Simulation summary

| Compound | Symmetry | System | Method | Remark | Zn's acceptor level above the valence-band top [eV] | Defect's deepest level, from the nearer band edge [eV] |
|---|---|---|---|---|---|---|
| AcMg3Sb3 | R-3 | Zn on Ac's site | a hydrogen-like model (on r²SCAN+rVV10's band mass) | a hydrogen-like estimate | 0.02 | 0.02 |
| MgAlSbTe | Pc | Zn atom occupying an Al lattice site (ZnAl) | r²SCAN+rVV10, against HSE06's band edges | - | 0.46 | 0.46 |
| Al₂Te₂S | C222₁ | Zn atom occupying an Al lattice site (ZnAl) | r²SCAN+rVV10, against HSE06's band edges | - | 0.51 | 0.51 |
| Sr3AlSb2P | Cmce | Zn on Al's site | r²SCAN+rVV10, against HSE06's band edges | - | 0.24 | 0.24 |